- Dy3GaS6 in Cmc21, #36: r2SCAN+rVV10 (remark: 4f moments left out) total magnetic moment per atom 0.00 μ_B/atom